Computed values

Calculations on the neutral Va_Ti defect in rhombohedral BaTiO3 (35-atom supercell, elemental reference states) with GGA-PBEsol yield a formation enthalpy of 14.32 eV.